Simulation summary

Calculations on Ni₂In (Fd3̄m, #227) with PBEsol yield a bulk modulus K of 158 GPa.
Calculations on Y3Zn2Ga (P4/mmm) with HSE06 yield a bulk modulus K of 63 GPa.
Calculations on ScIrSi₃ (I4mm, #107) with PET-OMat-S (machine-learned potential) yield a bulk modulus K of 128 GPa.
Calculations on MgNbIrZn (F4̄3m, #216) with PBEsol yield a bulk modulus K of 169 GPa.
Calculations on Cs3AuO (Pm-3m) with PBEsol yield a bulk modulus K of 16 GPa.
With PBEsol, we obtain for LiAgCu (Imm2, #44) a bulk modulus K of 80 GPa.
Calculations on ordered Cd₀.₆Zn₀.₄S₀.₈Te₀.₂ (R3m, #160) with PBEsol yield a bulk modulus K of 61 GPa.
With PBEsol, we obtain for ScTa5 (Cmmm) a bulk modulus K of 164 GPa.
Calculations on CuCd₂GaSe₄ (I4̄, #82) with HSE12s yield a bulk modulus K of 57 GPa.
Calculations on Mg₄Zn₂Te₃S₃ (P1, #1) with PBEsol yield a bulk modulus K of 50 GPa.
Calculations on KNaSbH (P3m1, #156) with vdW-DF2 yield a bulk modulus K of 13 GPa.
With PBEsol, we obtain for Sr₂Sb₂O₂S₃ (C2/m, #12) a bulk modulus K of 49 GPa.
With SevenNet-0 (machine-learned potential), we obtain for Ba2H3Cl (P-3m1) a bulk modulus K of 43 GPa.
With PBEsol, we obtain for RbInC₂O₆ (R3̄, #148) a bulk modulus K of 51 GPa.
With PBEsol, we obtain for ordered Ba₀.₅Sr₀.₅PbO₂ (P4/mmm, #123) a bulk modulus K of 92 GPa.
With SevenNet-l3i5 (machine-learned potential), we obtain for WNi2 (Immm) a bulk modulus K of 253 GPa.